Calculated properties

DD-RSH-CAM predicts that the Na_C defect in C (space group No. 227) has a (−2/−3) thermodynamic transition level above the valence band edge of 5.05 eV and a (−2/−3) thermodynamic transition level below the conduction band edge of 0.53 eV.

r2SCAN predicts that a Ca2P2S6(100) slab (space group No. 14) (top layer S, then S and Ca) has a directionally averaged tensile surface stress of 0.0 N/m.

HSE06 predicts that a C14H9CuNO5(10-1) slab (space group No. 4) (top layer CuO2H2, then C2H, from the bulk band edges) has an E_vac − E_CBM of 3.17 eV.

HSE06 predicts that a Ba2AlS4(100) slab (space group No. 2) (top layer S, then AlS, from the bulk band edges) has an ionisation energy of 5.56 eV.

DD-RSH-CAM gives the In_Cd defect in ordered Hg0.5Cd0.5Te (space group No. 115) a (+1/0) thermodynamic transition level above the valence band edge of 0.96 eV and a (+1/0) thermodynamic transition level below the conduction band edge of 0.00 eV.

r²SCAN with HSE06 band edges gives the Vac_S defect in Zn3SeS2 (space group No. 9) (site 4a at 0.39 0.25 0.63) (remark: further charges may be stable) a (+2/0) thermodynamic transition level above the valence band edge of 1.52 eV, a (+2/0) thermodynamic transition level below the conduction band edge of 1.46 eV, a (0/−2) thermodynamic transition level above the valence band edge of 2.52 eV and a (0/−2) thermodynamic transition level below the conduction band edge of 0.47 eV.

r2SCAN gives a rocksalt DyP(100) slab (top layer DyP, then DyP) a directionally averaged tensile surface stress of 1.4 N/m.

r²SCAN+rVV10 with HSE06 band edges gives the Vac_Cu defect in CuC3NH4I (space group No. 2) a number of unpaired electrons in the 0 charge state of 1 and a number of unpaired electrons in the -1 charge state of 0.00.

HSE06 predicts that the Vac_O–Mg_In pair in bixbyite In2O3 (space group No. 206) (remark: the host may rearrange around Mg_In(+1)) has a binding energy for Fermi level at the host's own trapped hole's level (positive = bound) of 0.25 eV.

r2SCAN predicts that H_i migration in monoclinic ZrO2 (singly positive) has an energy barrier for migration within the (1 0 0) plane of 0.48 eV and an upper bound on the 3D migration barrier of 1.42 eV.

r²SCAN+rVV10 with HSE06 band edges predicts that Ge vacancy in Ge4SeS3 (space group P-1) (site 2i at 0.24 0.86 0.37) has a (0/−1) thermodynamic transition level above the valence band edge of 0.09 eV, a (0/−1) thermodynamic transition level below the conduction band edge of 1.54 eV, a (−1/−2) thermodynamic transition level above the valence band edge of 0.17 eV and a (−1/−2) thermodynamic transition level below the conduction band edge of 1.46 eV.

r2SCAN predicts that Sb on Si's site next to interstitial Cl in diamond cubic Si (space group Fd-3m) (remark: Sb_Si–Cl_i(+2) is lower with its parts further apart) has a binding energy for Sb_Si^{+1} + Cl_i^{+1} ⇌ (Sb_Si–Cl_i)^{+2} (positive = bound) of -0.43 eV.

r2SCAN predicts that a hexagonal ZrO(10-10) slab (top layer O, then Zr) has an outward relaxation of surface O atoms relative to the slab center of 0.07 Å.

r2SCAN gives a La4Sn2O(103) slab (space group No. 139) (top layer half a plane of La, then La and Sn) a WF of 2.30 eV.

r²SCAN with HSE06 band edges gives the Vac_S defect in Cu2Al2SeS3 (space group No. 5) (site 4c at 0.25 0.27 0.74) (remark: further charges may be stable) a number of unpaired electrons in the +2 charge state of 0.00, a number of unpaired electrons in the 0 charge state of 0.00 and a number of unpaired electrons in the -1 charge state of 1.

r²SCAN+rVV10 with HSE06 band edges predicts that the Sn_S defect in α-SnS (space group No. 62) (remark: further charges may be stable) has a (−1/−2) thermodynamic transition level above the valence band edge of 0.80 eV and a (−1/−2) thermodynamic transition level below the conduction band edge of 0.38 eV.

HSE06 gives the N_Se defect in Sb2Se3 (space group No. 12) (site 4i at 0.12 0 0.96) a (0/−1) thermodynamic transition level above the valence band edge of 0.00 eV and a (0/−1) thermodynamic transition level below the conduction band edge of 0.83 eV.

r2SCAN predicts that a Zr5ZnSb3(10-11) slab (space group No. 193) (top layer half a plane of Zn, then Zr) has an outward relaxation of surface Zn atoms relative to the slab center of 0.02 Å.

HSE06 gives the Ba_Hf–Al_Hf pair in m-HfO2 (remark: the host may rearrange around Al_Hf–Ba_Hf(0); shallow levels aren't counted) a most positive stable net charge of 0 e.

r2SCAN gives the Sn_Ga–C_Ga pair in GaN a lowest calculated energy vs. the NN pair (charge +2, separation 4.5 Å) of -0.03 eV.

r²SCAN+rVV10 predicts that ordered CdSe0.75S0.25 (space group No. 31) has a heat of formation of -0.74 eV per atom.

r2SCAN predicts that a Sc2NiGeSi(010) slab (space group No. 12) (top layer Sc2NiGeSi, then Sc2NiGeSi) has a WF of 4.08 eV.

HSE06 predicts that a SrIr2P2(10-11) slab (space group No. 154) (top layer P, then Ir, from the bulk band edges) has an E_vac − E_CBM of 3.76 eV.

DD-RSH-CAM gives the Vac_Te defect in BiGaTe (space group No. 8) (site 2a at 0.78 0 0.21) a (+2/0) thermodynamic transition level above the valence band edge of 0.22 eV, a (+2/0) thermodynamic transition level below the conduction band edge of 1.39 eV, a (0/−1) thermodynamic transition level above the valence band edge of 1.03 eV, a (0/−1) thermodynamic transition level below the conduction band edge of 0.57 eV, a (−1/−2) thermodynamic transition level above the valence band edge of 1.43 eV and a (−1/−2) thermodynamic transition level below the conduction band edge of 0.18 eV.